We ran r²SCAN on Hg on Si's site in alpha-quartz SiO2 (P3221) (net spin 1 μB at charge +1 and 0 μB at charge 0) (remark: it has rearranged away from the named sites; the same atoms are lower as another defect; from an extrapolated curve; such values missed their lab check) and found that its E_rel (q = +1, from the q = 0 geometry) is 0.61 eV and its S (q = +1, from the q = 0 geometry) is 13.
We ran HSE06 on r2SCAN geometries on an O atom (bonded to 2 In and 1 Zn; to 2 In, 1 Ga and 1 Zn without the defect; 3.93 Å from the defect) at an O vacancy (charge +2; the missing O was bonded to 1 In, 1 Ga and 2 Zn; nearest metals Zn at 1.8 Å, Zn at 1.8 Å, Ga at 2.7 Å, In at 3.0 Å and Zn at 3.0 Å) in a-InGaZnO4 (cooling rate 3 K/ps) (remark: such values missed their lab check; a learned potential made the glass; includes a lasting rearrangement of the glass) and found that its NQCC C_Q for ¹⁷O is 5.07 MHz.
We ran optB88-vdW//rev-vdW-DF2 on the reaction CH2CH* → CH2* + CH* on Si-terminated NbSi2(10-12) (remark: not checked against measurements) and found that its Δ_rE for separately adsorbed species is -0.35 eV.
We ran r2SCAN-D4//ωB97X-D3(BJ) on the reactant complex of the gas-phase reaction MoCl5 + Si(OH)(OSiH3)3 → Mo(OH)Cl4 + SiCl(OSiH3)3 (doublet; second reactant: a molecular model of a lone silanol; surface modeled: silica) (remark: not checked against measurements) and found that its 298 K enthalpy referenced to the isolated reactants is -67.3 kJ mol⁻¹.
When a single H2O inserted into amorphous In-Ga-Zn oxide (5:1:3 cation ratio) as an intact molecule or an OH pair (mean over sites beside voids, Fermi level at the conduction band minimum, against water vapour) is calculated with r²SCAN (remark: a learned potential made the glass; not checked against measurements, and a related check on crystals missed; without dispersion), the formation energy (charge 0, as two hydroxyls) is -1.30 eV and the formation energy (charge 0, as a whole molecule) is -0.44 eV.
When the gas-phase dissociation AlH3(NMe3) → AlH2(NMe3) + H is calculated with B2GP-PLYP-D3(BJ)//ωB97X-D3(BJ) (remark: not checked against measurements), the bond dissociation energy D_0 is 3.70 eV.
We ran PBEsol on polar Pca2₁ Hf0.5Zr0.5O2 containing Y on 6.25% of cation sites together with compensating O-site vacancies on 1.56% of O sites ((001)-oriented film, ε = +3% (biaxial), one Hf15Zr15Y2O63 special quasirandom structure, monodomain, x1 along the long cell axis, x3 along P referenced to fluorite) (remark: not checked against measurements) and found that its elastic constant C44 is 72 GPa, its elastic constant C55 is 41 GPa and its elastic constant C66 is 77 GPa.
When the reaction Si-C + H2 → Si-H + H-C of one molecule with one Si-C bond in amorphous silicon oxycarbide with 9% C and no H (modelled as Si42C10O64) (at one 1.98 Å bond picked for a low transition state and for a low product, with the attacked Si bonded to 3 O and 1 C, and the leaving C to 4 Si at angles of 108°, 108° and 120° to the bond) is calculated with transition-state theory on r2SCAN+rVV10 (remark: not checked against measurements; the glass is a bond-switching model; other bonds change too; no tunnelling or back reaction), the log10 of the frequency factor in s⁻¹ at 25 °C, zero-point term included is 9.3, the log10 rate coefficient (s⁻¹, molecule already at the bond, 400 °C) is -4.4, the log10(r/s⁻¹) for the per-bond rate r at 400 °C and an equilibrium gas pressure of 1 bar is -7.2, the log10 of the frequency factor in s⁻¹ at 400 °C, zero-point term included is 9.7, the log10 rate coefficient (s⁻¹, molecule already at the bond, 900 °C) is 1.6 and the log10(r/s⁻¹) for the per-bond rate r at 900 °C and an equilibrium gas pressure of 1 bar is -1.3.
We ran optB88-vdW//rev-vdW-DF2 on Br loss from SiBr2Cl2* to give SiBrCl2* and Br* on the Si-terminated (10-11) facet of hexagonal-phase MoSi2 (remark: the same calculation in rev-vdW-DF2 missed its lab check; the surface itself rearranges) and found that its E_TS − E_IS, with the adsorbed reactant as initial state is 0.62 eV and its transition-state energy relative to the gas-phase reactant is 0.00 eV.
We ran r2SCAN+rVV10 on MoCl5 adsorbed on model ruthenium native oxide, disordered RuO2 on Ru(0001), OH density 3.8 per nm² (supercell area of 1.57 nm²) (remark: not checked against measurements; includes a change of the surface's moments; includes a rearrangement of the surface; one patch of a glass that a learned potential made) and found that its adsorption energy of the intact molecule, negative when bound is -2.69 eV.
We ran rev-vdW-DF2 on a parallel bilayer of SnSe2 on HfSe2 midway between AbC AbC and AbC BcA stacking (anion positions in capital letters, lowest plane first, strained to remove the lattice mismatch) (remark: not checked against measurements; sensitive to the choice of valence shells) and found that its stacking energy relative to AbC AbC is 24.74 meV per unit cell and its vertical distance between the nearest atomic planes of adjacent layers is 3.164 angstrom.
We ran rev-vdW-DF2 on adsorbed AlF2I on Al-terminated Al3Ta(110) (remark: this method missed its lab check on binding energies) and found that its harmonic Gibbs free energy of adsorption at 10 Pa and 200 °C is -1.15 eV, its harmonic Gibbs free energy of adsorption at 10 Pa and 300 °C is -0.88 eV and its harmonic Gibbs free energy of adsorption at 10 Pa and 400 °C is -0.60 eV.
When the 6-cation-layer unsupported (001) slab of anatase TiO2 (space group I41/amd) (-2% equibiaxial strain, adsorbate-free) is calculated with PBEsol on r2SCAN+rVV10 geometries (remark: not checked against measurements; these methods wrongly put other TiO2 phases below rutile), the energy relative to the bulk rutile (P42/mnm) phase without strain is 247.6 meV per cation and the energy of the equally strained crystal that it was cut from relative to the bulk rutile (P42/mnm) phase without strain is -43.3 meV per cation.
We ran transition-state theory on r2SCAN-D4//PBE0-D3(BJ) on the gas-phase reaction Sn(OMe)4 + NH3 → Sn(NH2)(OMe)3 + MeOH (remark: not checked against measurements; the saddle lies below the separated products; the reactants first form a complex; the barrier from the reactants' complex may be much higher) and found that its log10 of the pseudo-first-order rate constant in s⁻¹ at 100 Pa of co-reactant and 200 °C is 3.1, its log10 of the pseudo-first-order rate constant in s⁻¹ at 100 Pa of co-reactant and 300 °C is 3.0 and its log10 of the pseudo-first-order rate constant in s⁻¹ at 100 Pa of co-reactant and 400 °C is 2.9.
We ran transition-state theory with Eckart tunneling on ωB97M-V//ωB97X-D3(BJ) on the gas-phase reaction Ru(C2H5)Cp(CO) + Si(OH)(NH2)3 → RuH(OSi(NH2)3)(C2H5)Cp(CO) (second reactant: a molecular model of a silanol on nitride; surface modeled: silicon nitride) (remark: not checked against measurements) and found that its log10 P_rxn (per collision, T = 100 °C, high-pressure limit) is -18.7, its log10 P_rxn (per collision, T = 200 °C, high-pressure limit) is -16.2, its log10 P_rxn (per collision, T = 300 °C, high-pressure limit) is -14.6 and its log10 P_rxn (per collision, T = 400 °C, high-pressure limit) is -13.5.
When a substitutional cadmium atom in diamond cubic silicon (charge -2, atom: Si with 3 Si at 2.32 Å and 1 Cd at 2.48 Å, 2.5 Å from the defect) is calculated with PBEsol ΔSCF on r2SCAN geometries (remark: such values missed their lab check; one k-point can split like atoms by about 0.3 eV; the frozen core may make Si's shifts 10 to 20% too large), the Si 2p core-level shift (CLS) referenced to the ideal bulk crystal is -1.24 eV.
We ran LC-ωPBE-D3(BJ)/SMD//B3LYP-D4 on hydrolytic B-O cleavage of B(OH)F-OSi(OH)3 (a cluster representing borosilicate glass) by aqueous acid (H3O⁺) (microsolvated by 3 extra waters, 1 mol/L etchant, associative route) (remark: this method missed its lab check; probably too high, as the hydronium must stay beside the bond) and found that its Δ‡G at 25 °C (greatest increase from the reactants or any preceding local minimum) is 61.0 kJ mol⁻¹ and its base-10 logarithm of the per-bond Eyring rate in s⁻¹ at 25 °C and an etchant concentration of 1 mol L⁻¹ is 2.1.
When the vapor-phase elimination of atomic H from AlHI2 to give AlI2 is calculated with CCSD(T)//ωB97X-D3(BJ) (remark: not checked against measurements), the bond dissociation energy D_0 is 3.41 eV.
We ran B2GP-PLYP-D3(BJ)//ωB97X-D3(BJ) on the reaction SnF3(NH2)(g) + e⁻ → SnF3(g) + NH2⁻(g) (remark: not checked against measurements) and found that its 0 K thermochemical threshold energy is 2.44 eV.
We ran TASK on r2SCAN+rVV10 geometries on a wurtzite AlN(0001) capacitor with short-circuited Ir(111) electrodes (8 cation planes in the film, lattice mismatch taken up by straining the fcc iridium, sharp-interface monodomain model) (remark: the same calculation in r2SCAN+rVV10 missed its lab check; includes any change in the interface's bonding) and found that its Δφ_Bn on switching P from pointing toward the electrode to pointing away from it is -0.21 eV.
We ran PBE0-D3(BJ) on the gas-phase reaction Ta(N(CH3)2)5 → Ta(CH3NCH2)(N(CH3)2)3 + HN(CH3)2 and found that its imaginary frequency of the transition state (magnitude) is 1446 cm-1, its d(C–H) at the transition state for the bond being cleaved is 1.418 angstrom, its d(Ta–N) at the transition state for the bond being cleaved is 2.277 angstrom and its N···H distance in the TS geometry (bond making) is 1.358 angstrom.
When the surface reaction SiClF2_ads → SiClF_ads + F_ads on NiSi(010) terminated by both Ni and Si atoms (axis convention b < a < c) is calculated with r2SCAN+rVV10//rev-vdW-DF2 (remark: not checked against measurements), the Δ_rE for separately adsorbed species is -0.67 eV.
We ran CCSD(T)//ωB97X-D3(BJ) on the gas-phase dissociative electron attachment e⁻ + CF3CH=CHF → CF3 + CHF=CH⁻ (parent molecule: (E)-1,3,3,3-tetrafluoropropene) (remark: not checked against measurements) and found that its 0 K thermochemical threshold energy is 3.23 eV.
We ran HSE06 on r2SCAN geometries on an In atom (neighbours O at 2.12, 2.12, 2.13 and 2.24 Å; nearest metal Zn at 3.02 Å; 2.12 Å from the defect) with the most spin in its sphere at an O vacancy (charge +1; the missing O was bonded to 4 In; nearest metals In at 2.1 Å, In at 2.3 Å, In at 2.4 Å, In at 2.4 Å and Zn at 3.3 Å) in amorphous In-Zn oxide (In:Zn = 1:1) (remark: not checked against measurements; a learned potential made the glass; it may ionize in a larger cell; this method's Ga and In couplings were 30 to 70% too small in two measured radicals; the isotropic part lacks core polarization; this form is never the stable one in HSE06) and found that its ¹¹⁵In Fermi contact hyperfine coupling is 1934 MHz, its principal hyperfine parameter A_ii of ¹¹⁵In (smallest in magnitude) is 1892 MHz, its intermediate-magnitude principal value of the ¹¹⁵In hyperfine tensor is 1896 MHz and its principal hyperfine parameter A_ii of ¹¹⁵In (largest in magnitude) is 2015 MHz.